Computed values

Formula; Symmetry; Case; Functional; Nearest-neighbor Ca-O distance (charge state +1) [angstrom]; Ca displacement from the ideal lattice site, charge state +1 [angstrom]; Nearest-neighbor Ca-O distance (charge state -1) [angstrom]; Ca displacement from the ideal lattice site, charge state -1 [angstrom]; Nearest-neighbor Ca-O distance (charge state -2) [angstrom]; Ca displacement from the ideal lattice site, charge state -2 [angstrom]
ordered Hf0.5Zr0.5O2; Cmmm, No. 65; Ca_Hf center; DD-RSH-CAM; 2.11; 0.37; 2.23; 0.10; 2.23; 0.00